DFT results

Within r2SCAN meta-GGA, SnRhCoMg (space group No. 216) is found to have a number of 5p electrons per tin atom in filled states of 3.2 and a DOS-weighted average of E − E_F over occupied Sn 5p states of -3.90 eV. C₄H₈Br₂O₂Zn (space group No. 14) was studied in r2SCAN+rVV10, where its number of 2p electrons per oxygen atom in filled states equals 4.5, its DOS-weighted average of E − E_VBM over occupied O 2p states equals -4.50 eV, its number of 4p electrons per bromine atom in filled states equals 5.6 and its DOS-weighted average of E − E_VBM over occupied Br 4p states equals -0.76 eV. Within r2SCAN+rVV10, C₁₅H₁₈N₄O₂ (space group No. 2) is found to have a number of 2p electrons per carbon atom in filled states of 2.8, a DOS-weighted average of E − E_VBM over occupied C 2p states of -5.01 eV, a number of 1s electrons per hydrogen atom in filled states of 0.6, a DOS-weighted average of E − E_VBM over occupied H 1s states of -6.09 eV, a number of 2p electrons per oxygen atom in filled states of 4.8 and a DOS-weighted average of E − E_VBM over occupied O 2p states of -4.25 eV. PtNi₃Co₄ (space group No. 51) was studied in r2SCAN meta-GGA, where its number of 3d electrons per cobalt atom in filled states equals 7.7, its DOS-weighted average of E − E_F over occupied Co 3d states equals -3.03 eV, its number of 3d electrons per nickel atom in filled states equals 8.8, its DOS-weighted average of E − E_F over occupied Ni 3d states equals -2.36 eV, its number of 5d electrons per platinum atom in filled states equals 9.0 and its DOS-weighted average of E − E_F over occupied Pt 5d states equals -4.35 eV. In₇Pd₄Ba₃ (space group No. 12) was studied in r2SCAN meta-GGA, where its number of 5p electrons per indium atom in filled states equals 2.2 and its DOS-weighted average of E − E_F over occupied In 5p states equals -2.49 eV. Within r2SCAN meta-GGA, Sn₃IrLa (space group No. 31) is found to have a number of 5d electrons per lanthanum atom in filled states of 2.2, a DOS-weighted average of E − E_F over occupied La 5d states of -2.43 eV, a number of 4f electrons per lanthanum atom in filled states of 0.2, a DOS-weighted average of E − E_F over occupied La 4f states of -1.36 eV, a number of 5d electrons per iridium atom in filled states of 8.2 and a DOS-weighted average of E − E_F over occupied Ir 5d states of -2.70 eV. Ga₂Pt₄Ba (space group No. 136) was studied in r2SCAN meta-GGA, where its number of 5p electrons per barium atom in filled states equals 5.9, its DOS-weighted average of E − E_F over occupied Ba 5p states equals -13.20 eV, its number of 5d electrons per platinum atom in filled states equals 9.1, its DOS-weighted average of E − E_F over occupied Pt 5d states equals -3.18 eV, its number of 4s electrons per gallium atom in filled states equals 1.3 and its DOS-weighted average of E − E_F over occupied Ga 4s states equals -6.90 eV. Within r2SCAN+U, In₂NiPbO₆ (space group No. 146) is found to have a number of 5s electrons per indium atom in filled states of 0.6, a DOS-weighted average of E − E_VBM over occupied In 5s states of -4.85 eV, a number of 5p electrons per indium atom in filled states of 0.7, a DOS-weighted average of E − E_VBM over occupied In 5p states of -3.18 eV, a number of 2p electrons per oxygen atom in filled states of 4.9 and a DOS-weighted average of E − E_VBM over occupied O 2p states of -2.29 eV. Zn₄Pd₅Hf (space group No. 123) was studied in r2SCAN meta-GGA, where its number of 5d electrons per hafnium atom in filled states equals 3.0, its DOS-weighted average of E − E_F over occupied Hf 5d states equals -2.64 eV, its number of 4d electrons per palladium atom in filled states equals 9.5, its DOS-weighted average of E − E_F over occupied Pd 4d states equals -3.50 eV, its number of 3d electrons per zinc atom in filled states equals 10 and its DOS-weighted average of E − E_F over occupied Zn 3d states equals -7.53 eV. GaYCs₂Br₆ (space group No. 14) was studied in r2SCAN+rVV10, where its number of 5p electrons per cesium atom in filled states equals 6.0, its DOS-weighted average of E − E_VBM over occupied Cs 5p states equals -7.55 eV, its number of 4d electrons per yttrium atom in filled states equals 1.7, its number of 4s electrons per gallium atom in filled states equals 1.9, its DOS-weighted average of E − E_VBM over occupied Ga 4s states equals -2.83 eV and its number of 4p electrons per gallium atom in filled states equals 1.0. Ga₂InAg₉ (space group No. 123) was studied in r2SCAN meta-GGA, where its number of 4d electrons per silver atom in filled states equals 9.8, its DOS-weighted average of E − E_F over occupied Ag 4d states equals -5.12 eV, its number of 5s electrons per indium atom in filled states equals 1.4, its DOS-weighted average of E − E_F over occupied In 5s states equals -6.02 eV, its number of 5p electrons per indium atom in filled states equals 2.5 and its DOS-weighted average of E − E_F over occupied In 5p states equals -3.42 eV. Within r2SCAN meta-GGA, In₃Si₂₃ (space group No. 223) is found to have a number of 5s electrons per indium atom in filled states of 1.8, a DOS-weighted average of E − E_F over occupied In 5s states of -4.44 eV, a number of 5p electrons per indium atom in filled states of 1.1, a DOS-weighted average of E − E_F over occupied In 5p states of -4.33 eV, a number of 3p electrons per silicon atom in filled states of 2.8 and a DOS-weighted average of E − E_F over occupied Si 3p states of -4.36 eV. C₇H₅Cl₃O (space group No. 14) was studied in r2SCAN+rVV10, where its number of 2p electrons per carbon atom in filled states equals 2.7, its DOS-weighted average of E − E_VBM over occupied C 2p states equals -4.91 eV, its number of 1s electrons per hydrogen atom in filled states equals 0.7, its DOS-weighted average of E − E_VBM over occupied H 1s states equals -5.59 eV, its number of 2p electrons per oxygen atom in filled states equals 4.4 and its DOS-weighted average of E − E_VBM over occupied O 2p states equals -3.86 eV. Within r2SCAN meta-GGA, Ga₈In₃Zn₃ (space group No. 71) is found to have a number of 4s electrons per gallium atom in filled states of 1.2, a DOS-weighted average of E − E_F over occupied Ga 4s states of -5.99 eV, a number of 4p electrons per gallium atom in filled states of 2.2 and a DOS-weighted average of E − E_F over occupied Ga 4p states of -3.95 eV. Within r2SCAN+rVV10, PaCuTlSe₄ (space group No. 11) is found to have a number of 6s electrons per thallium atom in filled states of 1.9, a DOS-weighted average of E − E_F over occupied Tl 6s states of -4.91 eV, a number of 6p electrons per thallium atom in filled states of 0.9, a number of 3d electrons per copper atom in filled states of 9.6, a DOS-weighted average of E − E_F over occupied Cu 3d states of -2.84 eV and a number of 6d electrons per protactinium atom in filled states of 2.8. Within r2SCAN meta-GGA, Cu₂LaAsN (space group No. 63) is found to have a number of 5d electrons per lanthanum atom in filled states of 1.7, a DOS-weighted average of E − E_F over occupied La 5d states of -2.77 eV, a number of 4f electrons per lanthanum atom in filled states of 0.2, a DOS-weighted average of E − E_F over occupied La 4f states of -1.58 eV, a number of 3d electrons per copper atom in filled states of 9.6 and a DOS-weighted average of E − E_F over occupied Cu 3d states of -3.10 eV. Cr₂ThSi₂ (space group No. 139) was studied in r2SCAN meta-GGA, where its number of 3p electrons per silicon atom in filled states equals 3.0 and its DOS-weighted average of E − E_F over occupied Si 3p states equals -3.34 eV. ordered SnTe₀.₅S₁.₅ (space group No. 12) was studied in r2SCAN+rVV10, where its number of 5s electrons per tin atom in filled states equals 1.2, its DOS-weighted average of E − E_VBM over occupied Sn 5s states equals -7.79 eV, its number of 5p electrons per tin atom in filled states equals 2.1, its number of 5s electrons per tellurium atom in filled states equals 1.8, its DOS-weighted average of E − E_VBM over occupied Te 5s states equals -10.28 eV and its number of 5p electrons per tellurium atom in filled states equals 4.2. La2Ni4Ge3Sb (space group P-4m2) was studied in r2SCAN meta-GGA, where its number of 4s electrons per germanium atom in filled states equals 1.4, its DOS-weighted average of E − E_F over occupied Ge 4s states equals -8.80 eV, its number of 4p electrons per germanium atom in filled states equals 3.0, its DOS-weighted average of E − E_F over occupied Ge 4p states equals -3.13 eV, its number of 5s electrons per antimony atom in filled states equals 1.5 and its DOS-weighted average of E − E_F over occupied Sb 5s states equals -10.24 eV. YPt2Au (space group I-4m2) was studied in r2SCAN meta-GGA, where its number of 4d electrons per yttrium atom in filled states equals 2.2, its DOS-weighted average of E − E_F over occupied Y 4d states equals -3.27 eV, its number of 5d electrons per platinum atom in filled states equals 9.1, its DOS-weighted average of E − E_F over occupied Pt 5d states equals -2.70 eV, its number of 5d electrons per gold atom in filled states equals 9.6 and its DOS-weighted average of E − E_F over occupied Au 5d states equals -4.60 eV. Within r2SCAN+rVV10, La₃SiN (space group No. 62) is found to have a number of 2p electrons per nitrogen atom in filled states of 3.9 and a DOS-weighted average of E − E_F over occupied N 2p states of -3.16 eV. Within r2SCAN+rVV10, Ce₂SeCl₂ (space group No. 166) is found to have a number of 5d electrons per cerium atom in filled states of 1.9, a DOS-weighted average of E − E_F over occupied Ce 5d states of -3.58 eV, a number of 4f electrons per cerium atom in filled states of 1.3, a DOS-weighted average of E − E_F over occupied Ce 4f states of -0.63 eV, a number of 4p electrons per selenium atom in filled states of 4.3 and a DOS-weighted average of E − E_F over occupied Se 4p states of -4.63 eV. Within r2SCAN meta-GGA, YSc2Al9 (space group P4/mmm) is found to have a number of 4d electrons per yttrium atom in filled states of 2.8, a DOS-weighted average of E − E_F over occupied Y 4d states of -2.54 eV, a number of 3d electrons per scandium atom in filled states of 2.2, a DOS-weighted average of E − E_F over occupied Sc 3d states of -2.10 eV, a number of 3p electrons per aluminum atom in filled states of 2.1 and a DOS-weighted average of E − E_F over occupied Al 3p states of -3.51 eV. Within r2SCAN meta-GGA, LiSbP₄O₁₂ (space group No. 15) is found to have a number of 2p electrons per oxygen atom in filled states of 5.0 and a DOS-weighted average of E − E_VBM over occupied O 2p states of -3.52 eV. Within r2SCAN meta-GGA, Ti₂ZrSe₄ (space group No. 12) is found to have a number of 4d electrons per zirconium atom in filled states of 2.9, a number of 3d electrons per titanium atom in filled states of 2.8, a DOS-weighted average of E − E_F over occupied Ti 3d states of -2.43 eV, a number of 4p electrons per selenium atom in filled states of 4.6 and a DOS-weighted average of E − E_F over occupied Se 4p states of -4.23 eV. C10H18Cl2N2O4Zn (space group C2/c) was studied in r2SCAN+rVV10, where its number of 2p electrons per carbon atom in filled states equals 2.7, its DOS-weighted average of E − E_VBM over occupied C 2p states equals -4.38 eV, its number of 2p electrons per oxygen atom in filled states equals 4.8, its DOS-weighted average of E − E_VBM over occupied O 2p states equals -2.85 eV, its number of 3p electrons per chlorine atom in filled states equals 5.7 and its DOS-weighted average of E − E_VBM over occupied Cl 3p states equals -0.91 eV. C₁₄H₈F₁₂FeP₂ (space group No. 15) was studied in r2SCAN+rVV10, where its number of 3d electrons per iron atom in filled states equals 6.7, its DOS-weighted average of E − E_VBM over occupied Fe 3d states equals -0.54 eV, its number of 2p electrons per carbon atom in filled states equals 2.5, its DOS-weighted average of E − E_VBM over occupied C 2p states equals -5.84 eV, its number of 3p electrons per phosphorus atom in filled states equals 2.7 and its DOS-weighted average of E − E_VBM over occupied P 3p states equals -3.91 eV. RuRh₃Ba₈O₁₆ (space group No. 139) was studied in r2SCAN meta-GGA, where its number of 5p electrons per barium atom in filled states equals 5.9, its DOS-weighted average of E − E_F over occupied Ba 5p states equals -11.56 eV, its number of 4d electrons per rhodium atom in filled states equals 7.1, its DOS-weighted average of E − E_F over occupied Rh 4d states equals -3.26 eV, its number of 4d electrons per ruthenium atom in filled states equals 5.7 and its DOS-weighted average of E − E_F over occupied Ru 4d states equals -4.55 eV. Ru₂CaGeC (space group No. 63) was studied in r2SCAN meta-GGA, where its number of 4d electrons per ruthenium atom in filled states equals 7.4, its DOS-weighted average of E − E_F over occupied Ru 4d states equals -2.79 eV, its number of 4s electrons per germanium atom in filled states equals 1.4, its DOS-weighted average of E − E_F over occupied Ge 4s states equals -9.39 eV, its number of 4p electrons per germanium atom in filled states equals 3.0 and its DOS-weighted average of E − E_F over occupied Ge 4p states equals -3.45 eV. Within r2SCAN+U, CuCr(PO4)2 (space group P21/m) is found to have a number of 3d electrons per copper atom in filled states of 9.1, a DOS-weighted average of E − E_VBM over occupied Cu 3d states of -3.35 eV, a number of 3d electrons per chromium atom in filled states of 3.9, a DOS-weighted average of E − E_VBM over occupied Cr 3d states of -3.27 eV, a number of 3p electrons per phosphorus atom in filled states of 1.0 and a DOS-weighted average of E − E_VBM over occupied P 3p states of -5.64 eV. InAgPdZr (space group No. 216) was studied in r2SCAN meta-GGA, where its number of 5s electrons per indium atom in filled states equals 1.2, its DOS-weighted average of E − E_F over occupied In 5s states equals -6.37 eV, its number of 5p electrons per indium atom in filled states equals 2.6 and its DOS-weighted average of E − E_F over occupied In 5p states equals -2.85 eV. Within r2SCAN meta-GGA, BaScB₂O₆ (space group No. 15) is found to have a number of 2p electrons per oxygen atom in filled states of 4.9 and a DOS-weighted average of E − E_VBM over occupied O 2p states of -2.49 eV.